DFT results

[DFT-r2SCAN] Sr3In2P4 (space group Pnnm) (remark: without LO-TO splitting): highest Γ-point phonon frequency = 320 cm⁻¹
[DFT-PBEsol] Be2Sc3Si2As (space group R-3m): phonon contribution to the resistivity at T = 300 K along the best-conducting axis = 14.21 μΩ-cm, resistivity anisotropy ρ_max/ρ_min = 2.06, phonon-limited electrical resistivity at 77 K from the Ziman formula = 1.42 μΩ-cm, relative temperature coefficient of the electron-phonon resistivity, d(ln ρ)/dT, at 300 K = 0.42 % per K, Drude relaxation time at 300 K = 18.5 fs, PBEsol plasma energy = 3.93 eV
[DFT-r2SCAN] InKO2 (space group P6_3/mmc): magnetization M = 0.00 μ_B/atom
[DFT-HSE06] ZnSeO4 (space group I-4): calculated minimum direct band gap = 5.79 eV
[DFT-r2SCAN] GaAlO3 (space group Pnma): ρ = 5.46 g/cm^3, cohesive energy (E_coh) = 5.58 eV atom⁻¹
[a learned potential, harmonic, on a structure that the potential relaxed and DFT didn't] Ta3K2O4F9 (space group P-6m2): lowest Γ-point optical phonon frequency from a machine-learned potential (negative if imaginary) = -19 cm⁻¹, highest Γ-point phonon frequency without LO-TO splitting (machine-learning potential) = 897 cm⁻¹, lowest vibrational wavenumber among modes that double the unit cell (machine-learned force field, negative when imaginary) = -27 cm⁻¹, MLIP minimum phonon frequency ω_min (negative if imaginary, otherwise 0) = -27 cm⁻¹, maximum phonon frequency (machine-learning potential) = 978 cm⁻¹
[DFT-r2SCAN] FeB-type CuY: ρ = 5.89 g/cm^3, signed distance to the hull of all other phases (positive above) = -39 meV atom⁻¹, cohesive energy (E_coh) = 4.25 eV atom⁻¹, N(E_F) = 0.62 per eV per atom
[r2SCAN+D3] tetragonal BiOCl (space group P4/nmm): E_form = -1.48 eV atom⁻¹; vs measured: formation enthalpy = -366.9 kJ/mol (tetragonal, 298 K)
[DFT-r2SCAN] PtSbTe (space group P2_13): magnetization M = 0.00 μ_B/atom
[DFT-r2SCAN] SnPdCa (space group F-43m): magnetization M = 0.00 μ_B/atom
[r2SCAN+rVV10, for the best-conducting or the mean polarisation] Hg2Ba4Te3 (space group P-3m1): interband onset energy (interband ε₂ = 1, best-conducting or average polarisation) = 0.40 eV, lowest plasmon energy for the most conductive or the average polarisation = 10.38 eV
[DFT-r2SCAN] TaTi2N3 (space group Immm): volume per atom = 9.9 Å3/atom